DFT-r2SCAN predicts that Li2OsSi in I4/mmm has a net magnetic moment μ of 0.00 Bohr magnetons per atom.
DFT-r2SCAN gives RePt in P-3m1 a net magnetic moment μ of 0.00 Bohr magnetons per atom.